First-principles data

low-density amorphous InGaZnO$_{4}$ (5.53 g/cm³), O atom (neighbours Ga at 1.84 Å (which has 3 O), Zn at 1.94 Å (4 O), Zn at 1.95 Å (4 O), Zn at 2.36 Å (5 O); 3.33 Å from the defect) at an O vacancy (charge 0; the missing O was bonded to 2 Ga and 3 Zn; nearest metals Zn at 1.7 Å, Ga at 1.7 Å, Ga at 2.3 Å, Zn at 2.4 Å and Zn at 2.5 Å)
functional: r2SCAN with a full core hole
remark: such values missed their lab check; a learned potential made the glass
O K-edge XANES onset shift (same atom, with defect minus without): -0.51 eV
O K-edge absorption centroid shift relative to the same atom without the defect: 0.31 eV